We ran r2SCAN on GeLaSb (Cmcm) and found that its formation energy is -0.93 eV atom⁻¹.

When AlNaO2 (Pna2_1) is calculated with HSE06, the theoretical lowest direct bandgap is 5.81 eV.